Simulation summary

bare Co(0001), surface Co atom (bonded to 9 Co, and to O and C of the adsorbate; 0.1 Å above the adsorbate-free surface's top heavy atom; one of 2 alike) beside reacted W(CO)6 (split into C5O5W (on Co) and CO (on Co)), coverage 1.19 per nm² by PBEsol ΔSCF on r²SCAN+rVV10 geometries (remark: its lab check passed, but had no case like this; other products may be lower; about the mean of a spin-split line) -> core-level Co 2p3/2 binding-energy shift (relative to the substrate's own line) -0.20 eV
gas-phase dissociative electron attachment e⁻ + TiMe3 → TiMe2⁻ + CH3 by r²SCAN-D4//ωB97X-D3(BJ) (remark: not checked against measurements) -> thermochemical threshold energy at 0 K 2.19 eV
substitutional Al on an Ga site with added F near the amorphous Al2O3/amorphous InGaZnO4 interface, d_int = 2.2 Å (in a-InGaZnO4, from interface #1) by HISS (remark: one site in one model; not checked against measurements) -> binding energy (positive if bound) relative to a free F atom (charge 0 before and after) 1.99 eV
dissociative ionization of gas-phase SiH2BrI by electron impact to give SiH2I⁺ + Br + 2e⁻ by B2GP-PLYP-D3(BJ)//ωB97X-D3(BJ) (remark: not checked against measurements) -> thermochemical threshold energy at 0 K 11.38 eV
am-InGaZnO4, O atom (bonded to 2 Ga and 1 Zn; 3.57 Å from the defect) at interstitial H (charge -1; as a hydroxyl; nearest metals Ga at 2.4 Å, Ga at 2.6 Å, Zn at 2.9 Å, In at 2.9 Å and Zn at 3.0 Å) by DFT (r2SCAN) (remark: such values missed their lab check; a learned potential made the glass; it may ionize in a larger cell; metals trap two of the electrons, and in HSE06 such forms are almost never as stable as charge +1; includes a lasting rearrangement of the glass) -> quadrupole coupling C_Q of ¹⁷O 5.62 MHz, field-gradient asymmetry η 0.55
a Ge dangling bond (backed by two Ge and one Si) near the interface of SiO2 on relaxed Si0.25Ge0.75(001), 0.5 Å into the Si0.25Ge0.75 from interface 2, total charge +1, reaction: Ge-H + H in a bond of the channel → bare Ge + H2 by DFT (r2SCAN) (remark: one path at one site in one model; the reactants have a lower arrangement; only H's modes are counted; the same calculation in HSE06 missed its lab check) -> zero-point correction to the forward barrier (with hydrogen) -0.062 eV, zero-point correction to the forward barrier (with deuterium) -0.044 eV, zero-point correction to the reverse barrier (with hydrogen) -0.004 eV, zero-point correction to the reverse barrier (with deuterium) -0.003 eV, zero-point correction to the reaction energy (with hydrogen) -0.058 eV, zero-point correction to the reaction energy (with deuterium) -0.041 eV
4H-SiC (P63mc), carbon divacancy, 4H polytype, charge -1, spin 1/2, on the quasi-cubic site of C and the quasi-cubic site of C, about C1 symmetry, nucleus: Si with 3 C at 1.87 to 1.93 Å, 3.12 Å from the atom with the most spin by DD-PBE0 on HSE06 geometries (remark: the isotropic part lacks core polarization) -> isotropic ²⁹Si hyperfine coupling a -103 MHz, axial ²⁹Si hyperfine coupling b (A∥ = a + 2b) -9.45 MHz
bare TiN(100), Cl atom (in C3H7Cl2Si; bonded to Si, and to Ti of the surface; one of 2 alike) of reacted Si(nPr)Cl3 (split into C3H7Cl2Si (on Ti) and Cl (on Ti)), coverage 0.86 per nm² by PBEsol ΔSCF on r²SCAN+rVV10 geometries (remark: not checked against measurements; other products may be lower) -> core-level Cl 2p3/2 binding-energy shift (relative to Cl bonded to Si in gaseous Si(nPr)Cl3, after adding the adsorbate-free surface's work function) -3.49 eV
gaseous SiO, name: silicon monoxide by CCSD(T)//ωB97X-D3(BJ) (remark: not checked against measurements; more diffuse functions might bind the anion more) -> adiabatic electron affinity 0.08 eV, anion vertical detachment energy 0.10 eV
bare Ir(111), surface Ir atom (bonded to 9 Ir, and to O of the adsorbate; level with the adsorbate-free surface's top heavy atom; one of 4 alike) beside reacted RuO4 (split into O3Ru (on Ir) and O (on Ir)), coverage 0.98 per nm² by PBEsol ΔSCF on r²SCAN+rVV10 geometries (remark: its lab check passed, but had no case like this; other products may be lower) -> core-level Ir 4f7/2 binding energy (from the Fermi level, calibrated to one measured line) 60.69 eV, core-level Ir 4f7/2 binding-energy shift (relative to the substrate's own line) -0.11 eV
the gas-phase dissociative ionization e⁻ + NbF2Cl → NbF2 + Cl⁺ + 2 e⁻ by PBE0-D3(BJ)//ωB97X-D3(BJ) (remark: not checked against measurements) -> thermochemical threshold energy at 0 K 17.34 eV
the gas-phase reaction TaF4I → TaF3I + F by a collision-limit estimate on PBE0-D3(BJ) (remark: not checked against measurements) -> log10 of an upper bound on the high-pressure rate constant in s⁻¹ (200 °C) -43.0, log10 of an upper bound on the high-pressure rate constant in s⁻¹ (300 °C) -32.3, log10 of an upper bound on the high-pressure rate constant in s⁻¹ (400 °C) -24.9
polar orthorhombic (Pca21) ZrO2 with Zn on 3.12% of the cation sites and compensating vacancies on 1.56% of the O sites, single-domain (001) epitaxial film at 0% in-plane biaxial strain, single Zr31ZnO63 SQS, 1 ∥ long axis, 3 ∥ polarization defined relative to the fluorite phase by DFT (r2SCAN) (remark: not checked against measurements) -> elastic constant C44 78 GPa, elastic constant C55 74 GPa, elastic constant C66 109 GPa
isolated neutral Ba–Au atom pair, lowest of the calculated electronic states by scalar-relativistic r²SCAN -> energy of the next electron configuration found above the lowest (0.4 Å apart) 0.25 eV, energy of the next electron configuration found above the lowest (0.45 Å apart) 0.10 eV, energy of the next electron configuration found above the lowest (0.6 Å apart) 0.61 eV, energy of the next electron configuration found above the lowest (0.7 Å apart) 0.26 eV, energy of the next electron configuration found above the lowest (0.8 Å apart) 0.17 eV, energy of the next electron configuration found above the lowest (0.9 Å apart) 0.15 eV
gas-phase dissociative ionization e⁻ + BeMe → Be⁺ + CH3 + 2 e⁻ by PBE0-D3(BJ)//ωB97X-D3(BJ) (remark: not checked against measurements) -> thermochemical threshold energy at 0 K 11.35 eV
splitting of surface-bound SiH3N(CH3)2 into surface-bound SiH2N(CH3)2 and one hydrogen adatom on the silicon/titanium-terminated (131) face of C54 TiSi2 (a-axis shortest, c-axis longest) by RPBE//rev-vdW-DF2 (remark: the top lies below the separated reactants or products) -> activation barrier from the adsorbed reactant -0.01 eV, energy of the transition state relative to the gas-phase reactant -0.64 eV
TaC (Fm-3m), interstitial N, most stable site, N next to 1 C, N taken from NH3 with release of H2 by PBEsol on rescaled r²SCAN geometries (remark: not checked against measurements) -> solution energy (without zero-point energy) 5.12 eV, solution energy (with zero-point energy from r2SCAN) 4.75 eV
Si, carbon-vacancy complex, in the lowest-lying minimum on its diffusion path by DFT (PBEsol) (remark: a rival form or path lies close; the same calculation in r2SCAN missed its lab check) -> relaxation volume (charge -1, Fermi level at the valence band top) -36.1 Å³, relaxation volume (charge -1, Fermi level at the conduction band bottom) -33.1 Å³
In-Ga-Zn oxide (amorphous, 4:1:1 metal atomic ratio), In atom (bonded to 6 O; 3.54 Å from the defect) at interstitial H (charge -1; as H on metal; nearest metals In at 1.9 Å, Zn at 2.0 Å, In at 2.0 Å, Ga at 3.2 Å and In at 3.5 Å) by LAK on r²SCAN geometries (remark: such values missed their lab check, which had only other elements; a learned potential made the glass; usually not the lowest form at this charge) -> quadrupole coupling C_Q of ¹¹⁵In 233 MHz
AlH3(N(CH3)3) adsorbed on Al/Rh-terminated RhAl(110) by detailed balance with unit sticking on rev-vdW-DF2 (remark: this method missed its lab check on binding energies) -> log10 of the desorption rate constant in s⁻¹ (200 °C) -16.0, log10 of the desorption rate constant in s⁻¹ (300 °C) -10.3, log10 of the desorption rate constant in s⁻¹ (400 °C) -6.3
isolated neutral F–Ne atom pair, lowest electronic state found, relative to the separated-atom limit by scalar-relativistic PBE0 (remark: not checked against measurements) -> interaction energy (2.2 Å apart) 0.059 eV, interaction energy (2.4 Å apart) 0.014 eV
amorphous In-Ga-Zn oxide (In:Ga:Zn = 3:1:1), O atom (of a hydroxyl; neighbours Zn at 1.99 Å (which has 4 O), In at 2.13 Å (5 O), Zn at 2.41 Å (5 O); H at 1.000 Å; 1.0 Å from the defect) at interstitial H (charge +1; as a hydroxyl; nearest metals Zn at 2.4 Å, Zn at 2.4 Å, In at 2.6 Å, Zn at 2.8 Å and Zn at 2.9 Å) by LAK ΔSCF on r²SCAN geometries (remark: a learned potential made the glass; without the cell's charged background, about 0.2 eV higher per unit of positive charge) -> core-level O 1s binding-energy shift (relative to its element's mean in the defect-free film) 1.44 eV
the gas-phase reaction BCl2(NEtMe) → BCl2(NHMe) + C2H4 by CCSD(T)//PBE0-D3(BJ) (remark: not checked against measurements) -> activation enthalpy at 298 K (one step) 349.0 kJ/mol
lone Ag atom on a free-standing 1H-MoS2 sheet, one layer thick, with Re substituting for one Mo, TS for passing through the sheet by r²SCAN+rVV10 -> shortest Ag-Mo distance 2.62 Å, deformation energy of the sheet 6.95 eV